r2SCAN predicts that the 121Sb nuclear gamma resonance (NGR) spectrum of ScYb₂SbO₆ (space group P2₁/c) has an isomer shift at Sb nuclei (InSb standard) of 5.07 mm/s, a quadrupolar coupling constant at the Sb nucleus of 0.79 mm/s, a V_zz at the Sb nucleus of -1.80 ×10²¹ V/m² and a quadrupole asymmetry parameter for antimony of 0.73.
r²SCAN+rVV10 gives the 121Sb nuclear gamma resonance (NGR) spectrum of LiRb₂SbCl₆ (space group Fm3̄m) an isomer shift at Sb nuclei (InSb standard) of -10.96 mm/s and a quadrupolar coupling constant at the Sb nucleus of 0.00 mm/s.
r2SCAN predicts that the 121Sb nuclear gamma resonance (NGR) spectrum of LuSb₂O₄I (space group P4/mmm) has an isomer shift at Sb nuclei (InSb standard) of -6.54 mm/s, a quadrupolar coupling constant at the Sb nucleus of 7.36 mm/s, a V_zz at the Sb nucleus of -16.8 ×10²¹ V/m² and a quadrupole asymmetry parameter for antimony of 0.00.
r2SCAN gives the 121Sb nuclear gamma resonance (NGR) spectrum of Sc₅SbSe₅ (space group C2/m) an isomer shift at Sb nuclei (InSb standard) of 1.52 mm/s, a quadrupolar coupling constant at the Sb nucleus of -0.64 mm/s, a V_zz at the Sb nucleus of 1.47 ×10²¹ V/m² and a quadrupole asymmetry parameter for antimony of 0.18.
r2SCAN gives the 121Sb Mössbauer spectrum of Ca2ScSbO6 (space group C2/m) an isomer shift at Sb nuclei (InSb standard) of 8.64 mm/s, a quadrupolar coupling constant at the Sb nucleus of 0.45 mm/s, a V_zz at the Sb nucleus of -1.03 ×10²¹ V/m² and a quadrupole asymmetry parameter for antimony of 0.55.
r²SCAN+rVV10 predicts that the 121Sb nuclear gamma resonance (NGR) spectrum of CeNa₃Sb₃Se₈ (space group R3̄m) has an isomer shift at Sb nuclei (InSb standard) of -8.20 mm/s, a quadrupolar coupling constant at the Sb nucleus of 0.89 mm/s, a V_zz at the Sb nucleus of -2.02 ×10²¹ V/m² and a quadrupole asymmetry parameter for antimony of 0.41.
r2SCAN predicts that the 121Sb nuclear gamma resonance (NGR) spectrum of ZnCaSbF (space group P4/nmm) has an isomer shift at Sb nuclei (InSb standard) of 0.90 mm/s, a quadrupolar coupling constant at the Sb nucleus of -1.95 mm/s, a V_zz at the Sb nucleus of 4.44 ×10²¹ V/m² and a quadrupole asymmetry parameter for antimony of 0.00.
r2SCAN gives the 121Sb nuclear gamma resonance (NGR) spectrum of antimony trisulfate (space group R3̄c) an isomer shift at Sb nuclei (InSb standard) of -7.56 mm/s, a quadrupolar coupling constant at the Sb nucleus of 11.39 mm/s, a V_zz at the Sb nucleus of -26.0 ×10²¹ V/m² and a quadrupole asymmetry parameter for antimony of 0.00.
r²SCAN+rVV10 predicts that the 121Sb nuclear gamma resonance (NGR) spectrum of GaSbO₃ (space group R3̄) has an isomer shift at Sb nuclei (InSb standard) of -2.36 mm/s, a quadrupolar coupling constant at the Sb nucleus of 15.53 mm/s, a V_zz at the Sb nucleus of -35.4 ×10²¹ V/m² and a quadrupole asymmetry parameter for antimony of 0.00.
r²SCAN+rVV10 predicts that the 121Sb nuclear gamma resonance (NGR) spectrum of LaGeSb (space group Cmcm) has an isomer shift at Sb nuclei (InSb standard) of -0.97 mm/s, a quadrupolar coupling constant at the Sb nucleus of 17.54 mm/s, a V_zz at the Sb nucleus of -40.0 ×10²¹ V/m² and a quadrupole asymmetry parameter for antimony of 0.15.
r2SCAN gives the 121Sb Mössbauer spectrum of TiSbS2 (space group R-3m) an isomer shift at Sb nuclei (InSb standard) of -5.23 mm/s, a quadrupolar coupling constant at the Sb nucleus of -11.31 mm/s, a V_zz at the Sb nucleus of 25.8 ×10²¹ V/m² and a quadrupole asymmetry parameter for antimony of 0.00.
r²SCAN+rVV10 gives the 121Sb nuclear gamma resonance (NGR) spectrum of MnSb₂F₈ (space group C2/m) an isomer shift at Sb nuclei (InSb standard) of -7.36 mm/s, a quadrupolar coupling constant at the Sb nucleus of 13.50 mm/s, a V_zz at the Sb nucleus of -30.8 ×10²¹ V/m² and a quadrupole asymmetry parameter for antimony of 0.19.
r²SCAN+rVV10 predicts that the 121Sb nuclear gamma resonance (NGR) spectrum of In₃SbS₂ (space group Pmn2₁) has an isomer shift at Sb nuclei (InSb standard) of -0.56 mm/s, a quadrupolar coupling constant at the Sb nucleus of -5.71 mm/s, a V_zz at the Sb nucleus of 13.0 ×10²¹ V/m² and a quadrupole asymmetry parameter for antimony of 0.00.
r²SCAN+rVV10 gives the 121Sb nuclear gamma resonance (NGR) spectrum of Bi₂Sc₄SbAs (space group P2/m) an isomer shift at Sb nuclei (InSb standard) of 1.37 mm/s, a quadrupolar coupling constant at the Sb nucleus of 0.11 mm/s, a V_zz at the Sb nucleus of -0.25 ×10²¹ V/m² and a quadrupole asymmetry parameter for antimony of 0.09.
r²SCAN+rVV10 predicts that the 121Sb nuclear gamma resonance (NGR) spectrum of EuSrCs₂Sb₂ (space group P4̄m2) has an isomer shift at Sb nuclei (InSb standard) of 1.18 mm/s, a quadrupolar coupling constant at the Sb nucleus of -1.79 mm/s, a V_zz at the Sb nucleus of 4.08 ×10²¹ V/m² and a quadrupole asymmetry parameter for antimony of 0.15.
r²SCAN+rVV10 predicts that the 121Sb Mössbauer spectrum of KMnSbSe3 (space group P21/m) has an isomer shift at Sb nuclei (InSb standard) of -7.29 mm/s, a quadrupolar coupling constant at the Sb nucleus of 6.02 mm/s, a V_zz at the Sb nucleus of -13.7 ×10²¹ V/m² and a quadrupole asymmetry parameter for antimony of 0.08.